{"compound": "gaseous ZnCl(OPh)", "system": "name: chloro(phenoxo)zinc", "method": "binary-encounter-Bethe (BEB) theory on Hartree-Fock orbitals with an ωB97M-V threshold", "remark": "not checked against measurements", "k_ion (Maxwellian electrons, kBT = 2 eV) [m³/s]": 6.5e-16, "k_ion (Maxwellian electrons, kBT = 3 eV) [m³/s]": 4.4e-15, "k_ion (Maxwellian electrons, kBT = 5 eV) [m³/s]": 2.6e-14, "k_ion (Maxwellian electrons, kBT = 10 eV) [m³/s]": 1.3e-13}
{"compound": "gaseous SnH2(iPr)", "system": "name: dihydrido(isopropyl)tin", "method": "binary-encounter-Bethe (BEB) theory on Hartree-Fock orbitals with an ωB97M-V threshold", "remark": "not checked against measurements", "k_ion (Maxwellian electrons, kBT = 2 eV) [m³/s]": 6.6e-16, "k_ion (Maxwellian electrons, kBT = 3 eV) [m³/s]": 4.1e-15, "k_ion (Maxwellian electrons, kBT = 5 eV) [m³/s]": 2.2e-14, "k_ion (Maxwellian electrons, kBT = 10 eV) [m³/s]": 1e-13}
{"compound": "gaseous [CuBr]2", "system": "name: copper monobromide dimer", "method": "binary-encounter-Bethe (BEB) theory on Hartree-Fock orbitals with an ωB97M-V threshold", "remark": "not checked against measurements; Hartree-Fock's electronic state may differ from DFT's", "k_ion (Maxwellian electrons, kBT = 2 eV) [m³/s]": 3.7e-16, "k_ion (Maxwellian electrons, kBT = 3 eV) [m³/s]": 2.9e-15, "k_ion (Maxwellian electrons, kBT = 5 eV) [m³/s]": 1.8e-14, "k_ion (Maxwellian electrons, kBT = 10 eV) [m³/s]": 8.9e-14}
{"compound": "gaseous MoH6", "system": "name: molybdenum hexahydride", "method": "binary-encounter-Bethe (BEB) theory on Hartree-Fock orbitals with an ωB97M-V threshold", "remark": "not checked against measurements; Hartree-Fock's electronic state may differ from DFT's", "k_ion (Maxwellian electrons, kBT = 2 eV) [m³/s]": 2.2e-16, "k_ion (Maxwellian electrons, kBT = 3 eV) [m³/s]": 1.9e-15, "k_ion (Maxwellian electrons, kBT = 5 eV) [m³/s]": 1.3e-14, "k_ion (Maxwellian electrons, kBT = 10 eV) [m³/s]": 6.5e-14}
{"compound": "gaseous GaH2(OiPr)", "system": "name: dihydrido(isopropoxo)gallium", "method": "binary-encounter-Bethe (BEB) theory on Hartree-Fock orbitals with an ωB97M-V threshold", "remark": "not checked against measurements", "k_ion (Maxwellian electrons, kBT = 2 eV) [m³/s]": 2.1e-16, "k_ion (Maxwellian electrons, kBT = 3 eV) [m³/s]": 1.9e-15, "k_ion (Maxwellian electrons, kBT = 5 eV) [m³/s]": 1.4e-14, "k_ion (Maxwellian electrons, kBT = 10 eV) [m³/s]": 8.2e-14}
{"compound": "gaseous Si3Cl8", "system": "name: octachlorotrisilane", "method": "binary-encounter-Bethe (BEB) theory on Hartree-Fock orbitals with an ωB97M-V threshold", "remark": "not checked against measurements", "k_ion (Maxwellian electrons, kBT = 2 eV) [m³/s]": 3.9e-16, "k_ion (Maxwellian electrons, kBT = 3 eV) [m³/s]": 4.1e-15, "k_ion (Maxwellian electrons, kBT = 5 eV) [m³/s]": 3.3e-14, "k_ion (Maxwellian electrons, kBT = 10 eV) [m³/s]": 2e-13}
{"compound": "gaseous BMe2(OiPr)", "system": "name: isopropoxydimethylborane", "method": "binary-encounter-Bethe (BEB) theory on Hartree-Fock orbitals with an ωB97M-V threshold", "remark": "not checked against measurements", "k_ion (Maxwellian electrons, kBT = 2 eV) [m³/s]": 1.9e-16, "k_ion (Maxwellian electrons, kBT = 3 eV) [m³/s]": 2e-15, "k_ion (Maxwellian electrons, kBT = 5 eV) [m³/s]": 1.6e-14, "k_ion (Maxwellian electrons, kBT = 10 eV) [m³/s]": 1e-13}
{"compound": "gaseous SnCl2", "system": "name: tin dichloride", "method": "binary-encounter-Bethe (BEB) theory on Hartree-Fock orbitals with an ωB97M-V threshold", "remark": "not checked against measurements", "k_ion (Maxwellian electrons, kBT = 2 eV) [m³/s]": 2.6e-16, "k_ion (Maxwellian electrons, kBT = 3 eV) [m³/s]": 2.3e-15, "k_ion (Maxwellian electrons, kBT = 5 eV) [m³/s]": 1.6e-14, "k_ion (Maxwellian electrons, kBT = 10 eV) [m³/s]": 7.9e-14}
{"compound": "gaseous RuF2(OH)", "system": "name: difluoro(hydroxo)ruthenium", "method": "binary-encounter-Bethe (BEB) theory on Hartree-Fock orbitals with an ωB97M-V threshold", "remark": "not checked against measurements; Hartree-Fock's electronic state may differ from DFT's", "k_ion (Maxwellian electrons, kBT = 2 eV) [m³/s]": 7.2e-17, "k_ion (Maxwellian electrons, kBT = 3 eV) [m³/s]": 7.2e-16, "k_ion (Maxwellian electrons, kBT = 5 eV) [m³/s]": 5.9e-15, "k_ion (Maxwellian electrons, kBT = 10 eV) [m³/s]": 3.9e-14}
{"compound": "gaseous GaMe2(OH)", "system": "name: hydroxodimethylgallium", "method": "binary-encounter-Bethe (BEB) theory on Hartree-Fock orbitals with an ωB97M-V threshold", "remark": "not checked against measurements", "k_ion (Maxwellian electrons, kBT = 2 eV) [m³/s]": 1.7e-16, "k_ion (Maxwellian electrons, kBT = 3 eV) [m³/s]": 1.6e-15, "k_ion (Maxwellian electrons, kBT = 5 eV) [m³/s]": 1.1e-14, "k_ion (Maxwellian electrons, kBT = 10 eV) [m³/s]": 6.5e-14}
{"compound": "gaseous PdCp", "system": "name: (cyclopentadienyl)palladium", "method": "binary-encounter-Bethe (BEB) theory on Hartree-Fock orbitals with an ωB97M-V threshold", "remark": "not checked against measurements; Hartree-Fock's electronic state may differ from DFT's; a structure keeps a stray imaginary mode", "k_ion (Maxwellian electrons, kBT = 2 eV) [m³/s]": 1.4e-15, "k_ion (Maxwellian electrons, kBT = 3 eV) [m³/s]": 7e-15, "k_ion (Maxwellian electrons, kBT = 5 eV) [m³/s]": 3.2e-14, "k_ion (Maxwellian electrons, kBT = 10 eV) [m³/s]": 1.3e-13}
{"compound": "gaseous In(NH3)", "system": "name: ammineindium", "method": "binary-encounter-Bethe (BEB) theory on Hartree-Fock orbitals with an ωB97M-V threshold", "remark": "not checked against measurements", "k_ion (Maxwellian electrons, kBT = 2 eV) [m³/s]": 4.6e-15, "k_ion (Maxwellian electrons, kBT = 3 eV) [m³/s]": 1.4e-14, "k_ion (Maxwellian electrons, kBT = 5 eV) [m³/s]": 4e-14, "k_ion (Maxwellian electrons, kBT = 10 eV) [m³/s]": 1.1e-13}
{"compound": "gaseous TiCpF3", "system": "name: (cyclopentadienyl)trifluorotitanium", "method": "binary-encounter-Bethe (BEB) theory on Hartree-Fock orbitals with an ωB97M-V threshold", "remark": "not checked against measurements; Hartree-Fock's electronic state may differ from DFT's", "k_ion (Maxwellian electrons, kBT = 2 eV) [m³/s]": 2.4e-16, "k_ion (Maxwellian electrons, kBT = 3 eV) [m³/s]": 1.9e-15, "k_ion (Maxwellian electrons, kBT = 5 eV) [m³/s]": 1.3e-14, "k_ion (Maxwellian electrons, kBT = 10 eV) [m³/s]": 8.1e-14}
{"compound": "gaseous SiEt(NMe2)", "system": "name: (dimethylamido)(ethyl)silicon", "method": "binary-encounter-Bethe (BEB) theory on Hartree-Fock orbitals with an ωB97M-V threshold", "remark": "not checked against measurements", "k_ion (Maxwellian electrons, kBT = 2 eV) [m³/s]": 8.5e-16, "k_ion (Maxwellian electrons, kBT = 3 eV) [m³/s]": 5.1e-15, "k_ion (Maxwellian electrons, kBT = 5 eV) [m³/s]": 2.7e-14, "k_ion (Maxwellian electrons, kBT = 10 eV) [m³/s]": 1.3e-13}
{"compound": "gaseous GaI", "system": "name: gallium monoiodide", "method": "binary-encounter-Bethe (BEB) theory on Hartree-Fock orbitals with an ωB97M-V threshold", "remark": "not checked against measurements", "k_ion (Maxwellian electrons, kBT = 2 eV) [m³/s]": 6.7e-16, "k_ion (Maxwellian electrons, kBT = 3 eV) [m³/s]": 4.4e-15, "k_ion (Maxwellian electrons, kBT = 5 eV) [m³/s]": 2.2e-14, "k_ion (Maxwellian electrons, kBT = 10 eV) [m³/s]": 8.8e-14}
{"compound": "gaseous ZrCl2Br", "system": "name: bromodichlorozirconium", "method": "binary-encounter-Bethe (BEB) theory on Hartree-Fock orbitals with an ωB97M-V threshold", "remark": "not checked against measurements; Hartree-Fock's electronic state may differ from DFT's", "k_ion (Maxwellian electrons, kBT = 2 eV) [m³/s]": 4.1e-16, "k_ion (Maxwellian electrons, kBT = 3 eV) [m³/s]": 3.2e-15, "k_ion (Maxwellian electrons, kBT = 5 eV) [m³/s]": 2.1e-14, "k_ion (Maxwellian electrons, kBT = 10 eV) [m³/s]": 1e-13}
{"compound": "gaseous Ir(Me-amd)2", "system": "name: bis(N,N'-dimethylacetamidinato)iridium", "method": "binary-encounter-Bethe (BEB) theory on Hartree-Fock orbitals with an ωB97M-V threshold", "remark": "not checked against measurements; Hartree-Fock's electronic state may differ from DFT's", "k_ion (Maxwellian electrons, kBT = 2 eV) [m³/s]": 2.4e-15, "k_ion (Maxwellian electrons, kBT = 3 eV) [m³/s]": 1.2e-14, "k_ion (Maxwellian electrons, kBT = 5 eV) [m³/s]": 5.9e-14, "k_ion (Maxwellian electrons, kBT = 10 eV) [m³/s]": 2.6e-13}
{"compound": "gaseous InH3(C2H4)", "system": "name: (ethylene)trihydridoindium", "method": "binary-encounter-Bethe (BEB) theory on Hartree-Fock orbitals with an ωB97M-V threshold", "remark": "not checked against measurements", "k_ion (Maxwellian electrons, kBT = 2 eV) [m³/s]": 3.6e-16, "k_ion (Maxwellian electrons, kBT = 3 eV) [m³/s]": 2.7e-15, "k_ion (Maxwellian electrons, kBT = 5 eV) [m³/s]": 1.6e-14, "k_ion (Maxwellian electrons, kBT = 10 eV) [m³/s]": 7.8e-14}
{"compound": "gaseous Rh(PF3)", "system": "name: (trifluorophosphine)rhodium", "method": "binary-encounter-Bethe (BEB) theory on Hartree-Fock orbitals with an ωB97M-V threshold", "remark": "not checked against measurements; Hartree-Fock's electronic state may differ from DFT's", "k_ion (Maxwellian electrons, kBT = 2 eV) [m³/s]": 3.7e-16, "k_ion (Maxwellian electrons, kBT = 3 eV) [m³/s]": 2.5e-15, "k_ion (Maxwellian electrons, kBT = 5 eV) [m³/s]": 1.4e-14, "k_ion (Maxwellian electrons, kBT = 10 eV) [m³/s]": 6.9e-14}
{"compound": "gaseous SiMe3(OCH2CF3)", "system": "name: trimethyl(2,2,2-trifluoroethoxy)silane", "method": "binary-encounter-Bethe (BEB) theory on Hartree-Fock orbitals with an ωB97M-V threshold", "remark": "not checked against measurements", "k_ion (Maxwellian electrons, kBT = 2 eV) [m³/s]": 1.9e-16, "k_ion (Maxwellian electrons, kBT = 3 eV) [m³/s]": 1.9e-15, "k_ion (Maxwellian electrons, kBT = 5 eV) [m³/s]": 1.6e-14, "k_ion (Maxwellian electrons, kBT = 10 eV) [m³/s]": 1e-13}
{"compound": "gaseous CHFClI", "system": "name: chlorofluoroiodomethane", "method": "binary-encounter-Bethe (BEB) theory on Hartree-Fock orbitals with an ωB97M-V threshold", "remark": "not checked against measurements", "k_ion (Maxwellian electrons, kBT = 2 eV) [m³/s]": 3.3e-16, "k_ion (Maxwellian electrons, kBT = 3 eV) [m³/s]": 2.6e-15, "k_ion (Maxwellian electrons, kBT = 5 eV) [m³/s]": 1.6e-14, "k_ion (Maxwellian electrons, kBT = 10 eV) [m³/s]": 7.9e-14}
{"compound": "gaseous IrMeF", "system": "name: fluoro(methyl)iridium", "method": "binary-encounter-Bethe (BEB) theory on Hartree-Fock orbitals with an ωB97M-V threshold", "remark": "not checked against measurements; Hartree-Fock's electronic state may differ from DFT's; a ground state's spin is unsure", "k_ion (Maxwellian electrons, kBT = 2 eV) [m³/s]": 2.7e-16, "k_ion (Maxwellian electrons, kBT = 3 eV) [m³/s]": 2e-15, "k_ion (Maxwellian electrons, kBT = 5 eV) [m³/s]": 1.2e-14, "k_ion (Maxwellian electrons, kBT = 10 eV) [m³/s]": 6.3e-14}
{"compound": "gaseous FeBr(CO)2", "system": "name: bromodicarbonyliron", "method": "binary-encounter-Bethe (BEB) theory on Hartree-Fock orbitals with an ωB97M-V threshold", "remark": "not checked against measurements; Hartree-Fock's electronic state may differ from DFT's; a ground state's spin is unsure", "k_ion (Maxwellian electrons, kBT = 2 eV) [m³/s]": 3.9e-16, "k_ion (Maxwellian electrons, kBT = 3 eV) [m³/s]": 2.8e-15, "k_ion (Maxwellian electrons, kBT = 5 eV) [m³/s]": 1.7e-14, "k_ion (Maxwellian electrons, kBT = 10 eV) [m³/s]": 8.1e-14}
{"compound": "gaseous Ru(acac)2", "system": "name: bis(acetylacetonato)ruthenium", "method": "binary-encounter-Bethe (BEB) theory on Hartree-Fock orbitals with an ωB97M-V threshold", "remark": "not checked against measurements; Hartree-Fock's electronic state may differ from DFT's", "k_ion (Maxwellian electrons, kBT = 2 eV) [m³/s]": 1e-15, "k_ion (Maxwellian electrons, kBT = 3 eV) [m³/s]": 6.6e-15, "k_ion (Maxwellian electrons, kBT = 5 eV) [m³/s]": 4e-14, "k_ion (Maxwellian electrons, kBT = 10 eV) [m³/s]": 2.1e-13}